First-principles data

Formula, Case, Method, Remark, Energy of substitutional Mg relative to the lowest-energy Mg configuration there [eV], Energy of the Mg–vacancy pair on the Al lattice sites above the Mg ground-state configuration there [eV]
migration of magnesium in the plane of the coincidence interface between Al(111) and the Ti-terminated (111) face of TiN, "13:12 lattice match, 16.1° rotation, strains of -1.7% and -1.7% in TiN", RPBE, the same calculation in r2SCAN missed its lab check; an idealized interface, 0.00, 0.40